Calculated properties

According to r2SCAN+rVV10, AlMe2(OiPr) adsorbed on bare Si(100), with buckled dimers (p(2×2)) (coverage 0.85 per nm², intact) (remark: at best metastable, as a reacted form is lower in r2SCAN+rVV10) has a shortest Al-Si bond length between adsorbate and surface of 2.51 angstrom, a shortest O-Si bond length between adsorbate and surface of 1.75 angstrom, a largest change in d(Al–O) from the free to the adsorbed molecule of 0.229 angstrom, a largest change in d(C–O) from the free to the adsorbed molecule of 0.062 angstrom and a largest change in d(Al–C) from the free to the adsorbed molecule of 0.017 angstrom.